{"compound": "AuAl2", "space_group": "Fm-3m", "system": "V migration by the vacancy mechanism, on Al's site, paired with a vacancy of Al", "method": "r2SCAN", "vanadium Bader net charge in the minimum-energy state [e]": 0.74, "magnetic moment of V in the lowest-energy state [μB]": 2.14, "ΔV_rel (ground state) [Å³]": -2.0, "minimum V-Al distance in the ground state [Å]": 2.67, "minimum V-Au distance in the ground state [Å]": 2.95}
{"compound": "NiSi2", "space_group": "Fm-3m", "system": "V migration by the interstitial mechanism", "method": "r2SCAN", "vanadium Bader net charge in the minimum-energy state [e]": 0.78, "magnetic moment of V in the lowest-energy state [μB]": 0, "ΔV_rel (ground state) [Å³]": 7.8, "minimum V-Si distance in the ground state [Å]": 2.43, "minimum V-Ni distance in the ground state [Å]": 2.76}